Calculated properties

MnRuCo2Si2 (No. 164) by PET-OMat-S (machine-learned potential) => isotropic shear modulus μ (Hill approximation) 94.95 GPa, modulus of elasticity (Hill average) 246.9 GPa, second-order elastic constant C11 362.1 GPa, second-order elastic constant C12 152.7 GPa, second-order elastic constant C13 128.9 GPa, second-order elastic constant C33 316.9 GPa
Hf2Ti3NbN6 (C2/m) by PET-MAD-S 1.6 (machine-learned potential) => isotropic shear modulus μ (Hill approximation) 135.2 GPa, modulus of elasticity (Hill average) 341.8 GPa, Poisson's ratio from the Hill-averaged bulk and shear moduli 0.263, longitudinal sound velocity vl (polycrystalline) 6.867 km s⁻¹, polycrystalline transverse sound velocity 3.892 km s⁻¹, ΘD (elastic) 588.4 K